Calculated properties

HSE06 on r2SCAN geometries gives an In atom (bonded to 5 O; 3.72 Å from the defect) at interstitial H (charge -1; as H on metal; nearest metals In at 1.8 Å, In at 2.9 Å, Zn at 3.3 Å, In at 3.4 Å and Zn at 3.5 Å) in InGaZnO$_{4}$ (amorphous, low density, 5.24 g/cm³) (remark: such values missed their lab check, which had only other elements; a learned potential made the glass; usually not the lowest form at this charge) a QCC C_Q for In-115 of 216 MHz.